Computed values

When H2AlCl5 (P1) is calculated with r2SCAN+D3(BJ), the CBM effective mass is 0.50 m_0.

When MgZnRb$_{2}$F$_{6}$ (Fm$\bar{3}$m) is calculated with HSE06, the average volume per atom is 13.9 Å3/atom.

When Hf6Al3C2N (C2/m) is calculated with PET-OMat-S (machine-learned potential), the formation energy from the elements is -0.84 eV per atom.

When D022 TaAl$_{3}$ (under biaxial strain of -1% in the (001) plane) is calculated with HSE06, the frequency of the lowest Γ-point optical mode (negative values denote imaginary frequencies) is 166.7 cm⁻¹.

When SrO$_{2}$ (Cmcm) (+0.75% uniaxial strain parallel to [001]) is calculated with r2SCAN+D3(BJ), the static dielectric constant ε$_{0}$ is 6.5.

When WCo$_{2}$Al$_{3}$ (P4/mmm) is calculated with PBEsol, the density of states N(E) averaged over approximately E$_{F}$ ± 0.2 eV is 0.550 states/eV per atom, the arithmetic mean of the Voigt and Reuss shear moduli is 92.22 GPa, the VRH Young's modulus is 239.3 GPa, the C$_{11}$ is 381.8 GPa, the C$_{12}$ is 73.37 GPa and the C$_{13}$ is 165.5 GPa.

We ran PET-MAD-S 1.6 (machine-learned potential) on Be$_{4}$CdZn$_{3}$Se$_{8}$ (P3m1) and found that its bulk modulus B$_{0}$ is 64 GPa.

We ran PBEsol on CdBe$_{7}$S$_{5}$Se$_{3}$ (P3m1) (under biaxial strain of +0.5% in the (0001) plane) and found that its static dielectric constant ε$_{0}$ is 8.1.

We ran AM05 on Pb2ZrTaO6 (R3m) and found that its density of states N(E) averaged over approximately E$_{F}$ ± 0.2 eV is 0.422 states/eV per atom.

We ran HSE06 on Cd2Zn3S2Te3 (R3m) and found that its average volume per atom is 27.6 Å3/atom.

When ScCoC$_{2}$ (P4/nmm) is calculated with r2SCAN, the a is 3.338 Å, the c is 7.175 Å, the volumetric mass density is 5.313 g/cm^3 and the average distance from each atom to its closest neighbor is 1.754 Å. Experimentally, it has a = 3.334, c = 7.292 Å (PbFCl-type or UCoC2-type structure).

We ran PBEsol on CoNiAgIr (Pmm2) (+0.5% uniaxial strain along [010]) (remark: without LO-TO splitting) and found that its highest phonon wavenumber at q = 0 (without LO–TO splitting) is 255 cm⁻¹.

We ran PBEsol on Nb$_{2}$Ta$_{3}$V (R$\bar{3}$m) and found that its formation energy from the elements is 0.12 eV per atom.

When Sr$_{2}$CuO$_{2}$Cl (R$\bar{3}$m) is calculated with PET-MAD-S 1.6+D3(BJ) (machine-learned potential), the bulk modulus B$_{0}$ is 57 GPa.

We ran PET-OMat-S (machine-learned potential) on Na2LiInBr2Cl4 (P1) (+1.6% uniaxial strain along [100]) and found that its E(ε) − E(0) is 0.569 meV per atom and its tension-positive uniaxial stress is 0.408 GPa.

We ran HLE17 on TiNH (F-43m) (on the lattice of ZrNH) and found that its theoretical bandgap is 0.69 eV.

When RbCu$_{3}$TeSe (P3m1) is calculated with rSCAN, the formation energy from the elements is -0.41 eV per atom.

When Ta2WTi2C5 (P3m1) is calculated with optPBE-vdW, the formation energy from the elements is -0.26 eV per atom.

We ran OFR2 on MgBe3S2Te2 (R3m) and found that its directional harmonic mean hole mass ⟨1/m$_{h}$*⟩⁻¹ is 0.427 m_0.

We ran HSE06 on CuAu-ordered CuInS$_{2}$ (P$\bar{4}$m2) (under biaxial strain of +0.5% in the (001) plane) and found that its frequency of the lowest Γ-point optical mode (negative values denote imaginary frequencies) is 68.76 cm⁻¹.

We ran r2SCAN on CuAu-ordered GaP$_{0.5}$As$_{0.5}$ (P$\bar{4}$m2) and found that its a is 3.929 Å, its c is 5.561 Å, its volumetric mass density is 4.745 g/cm^3 and its average distance from each atom to its closest neighbor is 2.393 Å.

When Sn3SeTe2 (P3m1) is calculated with LDA, the average volume per atom is 28.8 Å3/atom.

When VGaRu2 (P4/mmm) is calculated with r2SCAN, the density of states N(E) averaged over approximately E$_{F}$ ± 0.2 eV is 0.373 states/eV per atom and the Fermi-surface average of v$_{F}$ is 3.679 10⁵ m/s.

We ran r2SCAN on Be$_{2}$Zn$_{5}$S$_{4}$Se$_{3}$ (R3m) and found that its directional harmonic mean hole mass ⟨1/m$_{h}$*⟩⁻¹ is 0.453 m_0.